First-principles data

Mo vacancy (V_Mo) close to the interface between amorphous HfO$_{2}$ and the underlying monolayer MoS$_{2}$, interface 1, 3.0 Å into the single-layer MoS$_{2}$, bonded to 6 S | HISS (remark: one site in one model; one charge is only metastable; includes a wider rearrangement of the stack; the carrier is trapped on other atoms nearby; not converged with the cell's size; the same calculation in HSE06 missed its lab check) | trap energy above the valence band of 1L MoS$_{2}$, +4/+3 transition: -0.03 eV
extra hydrogen atom in an interstitial position near the boundary between SiO$_{2}$ (amorphous) and MoS$_{2}$ (monolayer), 0.4 Å deep on the ML MoS$_{2}$ side of interface 2, +1 charge state bonded to 1 O, -1 charge state bonded to 1 S | HSE06+D3(BJ) (remark: one site in one model; a metastable level; this method missed its lab check) | trap energy above the valence band of 1L MoS$_{2}$, +1/0 transition: 2.07 eV | trap depth ε(+1/0) below the monolayer MoS$_{2}$ CBM: 0.05 eV | ε(+1/0) − E$_{VBM}$, a-SiO$_{2}$: 4.84 eV | CTL (+1/0) depth below the a-SiO$_{2}$ CBM: 2.63 eV | trap energy above the valence band of 1L MoS$_{2}$, 0/-1 transition: 1.89 eV | trap depth ε(0/-1) below the monolayer MoS$_{2}$ CBM: 0.23 eV
an O vacancy near the interface of amorphous Al2O3 on monolayer MoS2, 1.5 Å into the amorphous Al2O3 from interface 1 | HISS (remark: one site in one model; one charge is only metastable; the same calculation in HSE06 missed its lab check) | trap energy above the valence band of 1L MoS$_{2}$, +1/0 transition: 2.48 eV